DFT results

r2SCAN meta-GGA predicts that Cl_i migration in NbN (P-6m2) (Cl substitutional on a N site by kick-out in the ground state, highest saddle of [001] migration, Cl coordinated by 3 N + 6 Nb) has a vibrational quantum of Cl for the lower of two modes orthogonal to the reaction coordinate (rigid host) of 63 meV and a higher Cl vibrational frequency ħω normal to the jump path in a rigid host lattice of 65 meV.
r2SCAN meta-GGA gives Cl trapped at a vacancy of C in TiC (Fm-3m) (Cl next to 6 Ti and 12 C) a lowest of the three local vibrational mode energies of Cl (host atoms fixed) of 45 meV, a second-lowest of the three local vibrational mode energies of Cl (host atoms fixed) of 45 meV and an energy of the highest of the three local vibrational modes of Cl in a frozen host lattice of 45 meV.